r²SCAN predicts that MgHfPtCu (space group F-43m) has a Hf 5d contribution to N(EF) in states per eV per Hf atom of 1.12, a Pt 5d contribution to N(EF) in states per eV per Pt atom of 0.22 and a Cu 3d contribution to N(EF) in states per eV per Cu atom of 0.16. r2SCAN+U gives MgZn2Ti3O8 (space group C2/m) a ratio of bulk modulus to shear modulus of 2.36, a longitudinal acoustic velocity of 7.62 km/s, a shear wave velocity of 3.96 km/s, an average sound velocity of 4.44 km/s, a Debye temperature (ΘD) of 596 K and a κph,min of 1.8 W m⁻¹ K⁻¹. r²SCAN gives Sc3MgC (space group Pm-3m) (remark: metallic, and in good metals electrons carry most of the heat) a ratio of bulk modulus to shear modulus of 1.34, a longitudinal acoustic velocity of 7.77 km/s, a shear wave velocity of 4.75 km/s, an average sound velocity of 5.25 km/s, a Debye temperature (ΘD) of 580 K and a κph,min of 1.3 W m⁻¹ K⁻¹. r2SCAN shifted to the HSE06 gap gives Li3AsSe4 (space group Pmn21) a refractive index na at 589 nm of 2.42, a refractive index for 589 nm light polarised parallel to the b-axis of 2.48 and a n (E ∥ c, λ = 589 nm) of 2.45. r²SCAN gives Sr2PdPt (space group P4/mmm) a ΔEf of -0.7 eV per atom. r²SCAN gives Ti5NiSn2 (space group Pm) a dNN(Ti–Ni) of 2.63 Å, a Ti–Ti nearest-neighbor distance of 2.66 Å and a dNN(Ni–Sn) of 2.69 Å. r²SCAN predicts that RhIr4 (space group I4/m) has a σ_abs/V for a small spherical nanoparticle in water at λ = 400–700 nm of 6.7 μm²/μm³ and a σ_abs/V for a small spherical nanoparticle in water at λ = 700–1350 nm of 1.8 μm²/μm³. r²SCAN gives Mg14MnAl (space group Amm2) a total magnetic moment per atom of 0.2 Bohr magnetons per atom. r²SCAN gives Y2Ni4RhSi3 (space group P-4m2) a N(EF) of 0.76 per eV per atom. r²SCAN predicts that Tl2SrP2O6 (space group C2/m) has an effective hole mass along a direction tilted 6° from the normal to the a–b plane of 0.69 m0, a hole effective mass along [010] of 2.1 m0 and a hole effective mass mh* at 6° from [100] of 3.9 m0. r²SCAN gives ordered Hf1.5Zr0.5Co (space group Fmm2) an average volume of hafnium atoms by Bader partitioning of 17.8 Å^3, an average volume of zirconium atoms by Bader partitioning of 16.7 Å^3 and an average volume of cobalt atoms by Bader partitioning of 19.3 Å^3. r2SCAN+rVV10 gives Na2LiInI6 (space group R3) an In 5s orbital occupancy per atom of 1.0, a normalized first moment of the occupied In 5s projected density of states about the VBM of -5.13 eV, an In 5p orbital occupancy per atom of 1.7, an I 5p orbital occupancy per atom of 5.4 and a normalized first moment of the occupied I 5p projected density of states about the VBM of -1.11 eV.